Calculated properties

## Co2PtPd2Si5 (space group P4mm)
DFT-LDA results
remark: doubtful: it includes the strain energy of another functional's geometry
enthalpy of formation: -0.38 eV per atom

## PbV3O4F6 (space group Fm-3m)
PBE+U results
enthalpy of formation: -2.54 eV per atom

## ordered In0.5Ga0.5P0.5Sb0.5 (space group R3m)
GGA-PBE results
enthalpy of formation: -0.22 eV per atom

## ordered AlSb0.5P0.5 (space group P-6m2)
PBE+D3(BJ) results
remark: doubtful
enthalpy of formation: 0.36 eV per atom

## PbHg3SeTe3 (space group P4/mmm)
GGA-PBEsol results
enthalpy of formation: -0.11 eV per atom

## SnOHCl (space group Pmm2)
DFT-LDA results
remark: doubtful: it includes the strain energy of another functional's geometry
enthalpy of formation: -1.16 eV per atom

## HfCoGe2Si2 (space group R3m)
MACE-MPA-0 (machine-learned potential) results
enthalpy of formation: -0.30 eV per atom

## BN (space group P-6m2)
PET-OMAD-S (machine-learned potential) results
remark: doubtful: it includes the strain energy of another functional's geometry
enthalpy of formation: -1.36 eV per atom
measured: BN (hexagonal, P63/mmc): formation enthalpy = -59.97 kcal/mol (298 K, fluorine combustion calorimetry)

## VNbO4 (space group I41md)
MS2 results
remark: doubtful: it includes the strain energy of another functional's geometry
enthalpy of formation: -2.78 eV per atom

## ZnCdTe2 (space group P4/mmm)
r²SCAN results
enthalpy of formation: -0.27 eV per atom

## Si3P4 (space group P31c)
GGA-PBEsol results
enthalpy of formation: -0.02 eV per atom

## WAs (space group I41md)
LAK results
remark: doubtful: it includes the strain energy of another functional's geometry
enthalpy of formation: 0.31 eV per atom

## K2MoCl3Br3 (space group R3m)
DFT-LDA results
remark: doubtful: it includes the strain energy of another functional's geometry
enthalpy of formation: -1.43 eV per atom

## Bi3SbTe6 (space group R3m)
r2SCAN+rVV10 results
remark: doubtful: it includes the strain energy of another functional's geometry
enthalpy of formation: -0.23 eV per atom

## SnPbGe2 (space group P3m1)
GGA-PBE results
enthalpy of formation: 0.17 eV per atom

## ZnSc2O4 (space group Fd-3m)
SevenNet-l3i5 (machine-learned potential) results
enthalpy of formation: -2.91 eV per atom